Computed values

Mg$_2$Al$_5$ (I4/mmm, #139), Mg-site Hg, 1/10 substitution by PBE (remark: doubtful: it includes the strain energy of another functional's geometry) → ΔE$_{sub}$ 0.13 eV
Zr$_5$Al$_2$C$_3$ (C2/m, #12), neutral C-on-Al antisite, 30-atom cell, chemical potentials of the pure elements by r2SCAN (remark: doubtful: it includes the strain energy of another functional's geometry) → ΔE$_f$ 3.02 eV
Ge$_3$Si (P3m1, #156), neutral interstitial O atom, 32-atom simulation cell by PBEsol → greatest distance moved by any host atom 0.435 Å
(100)-oriented Pd$_2$InSb surface (Pmma, #51), 10.5 Å slab by PBE → average nearest-neighbor distance ⟨d$_{NN}$⟩ 2.709 Å, slab thickness between the outermost nuclei 8.129 Å, minimum distance between any two atoms 2.640 Å
In2GaAlN4 (Cm) by r2SCAN → cell volume per atom 13.2 Å³/atom
PdSe2 (Pa-3), (001) surface, 12.7 Å film by r2SCAN → surface formation energy 0.27 J m⁻²
(010)-oriented GeSi$_2$N$_4$ surface (P2$_1$/m, #11), 7.4 Å slab by SevenNet-0 (machine-learned potential) → surface formation energy 2.32 J m⁻²
PbB$_2$SnO$_6$ (R$\bar{3}$, #148), neutral Pb-on-Sn antisite, 40-atom simulation cell by PBEsol → computed largest gap near E$_F$ 2.028 eV, computed HOMO-LUMO gap 2.028 eV
Ta$_2$Mo$_2$CN$_3$ (P3m1, #156) by PET-OMAD-S (machine-learned potential) → compression modulus 325 GPa
(11$\bar{2}$0)-oriented HfWN$_2$ surface (P$\bar{6}$m2, #187), 8.8 Å slab by PBEsol → average nearest-neighbor distance ⟨d$_{NN}$⟩ 2.112 Å, slab thickness between the outermost nuclei 7.482 Å, minimum distance between any two atoms 2.002 Å
fcc copper, neutral monovacancy, 27-atom cell, chemical potentials of the pure elements by r2SCAN → ΔE$_f$ 1.04 eV; vs measured: Cu (Fm-3m): vacancy formation energy 1.17 eV (monovacancy, trapping model analysis, positron annihilation)
BeZn$_3$S$_3$Se (P3m1, #156), neutral Se-on-S antisite (site 2 of 3), 32-atom cell, chemical potentials of the pure elements by PBE (remark: doubtful: it includes the strain energy of another functional's geometry) → ΔE$_f$ 0.48 eV
AlNbO4 (Pnc2), (010) surface, 11.5 Å film by PBE → EA 4.20 eV
(11$\bar{2}$0)-oriented SnSi$_2$Ge$_3$ surface (P3m1, #156), 4.0 Å film with H-terminated surfaces by r2SCAN → computed min. direct gap 2.299 eV
Hg$_3$Zn$_2$SeTe$_4$ (Cm, #8), neutral missing Zn atom (next to 4 Te), 30-atom cell, chemical potentials of the pure elements by PBEsol → ΔE$_f$ 1.77 eV
ordered MgS0.25Se0.25Te0.5 (#6) by PBEsol → cell volume per atom 28.5 Å³/atom